Computed values

KInP2S7 (C2); r2SCAN+rVV10; VB1–VB2 splitting 0.19 eV